DFT results

* hydroxylated monoclinic HfO₂(-111) surface (2.3 terminal OH/nm², 2.3 bridging OH/nm²), surface Hf atom (bonded to 6 O and H; 1.7 Å below the adsorbate-free surface's top heavy atom) beside intact adsorbed Hf(NEt2)4, at a coverage of 0.57/nm²: r²SCAN on r²SCAN+rVV10 geometries (remark: at best metastable, as a reacted form is lower; less sure, as electrons probably drifted into a level that the hole pulls down) Bader atomic charge q(Hf) in the core-hole final state, hole charge counted 2.70 e